Within one-shot HSE06 on r2SCAN+rVV10 orbitals and geometries, a free-standing (-101) film of 8 cation layers cut from monoclinic (P21/c) HfO2 (with 2 H2O taken up on each face per 35 Å² cell) (remark: not checked against measurements; sensitive to the arrangement of H) is found to have an IE shift vs. bare film (from bulk Ev, avg. of both faces) of -0.49 eV.
Within one-shot HSE06 on r2SCAN+rVV10 orbitals and geometries, a freestanding (-111)-oriented monoclinic ZrO2 (P21/c) thin film with a thickness of 6 cation layers (44 Å² surface cell, 2 H2O added to each of the top and bottom faces) (remark: not checked against measurements; sensitive to the arrangement of H) is found to have an IE shift vs. bare film (from bulk Ev, avg. of both faces) of -0.54 eV.